Calculated properties

DFT (r2SCAN) predicts that AgO8P2Rb3 in P-1 has a conduction-band density-of-states effective mass of 11 m_e, an effective density of states for electrons at T = 300 K of 8.8e+20 cm⁻³, a gap to the next-higher conduction band of 3.95 eV, a hole effective mass of 6.9 m_e, a valence-band density-of-states effective mass of 7.3 m_e and an effective density of states for holes at T = 300 K of 4.9e+20 cm⁻³.
r2SCAN+rVV10 predicts that osmium-189 Mössbauer spectra of filled skutterudite EuOs4Sb12 has an Os isomer shift relative to a ¹⁸⁹Ir source of 0.72 mm/s.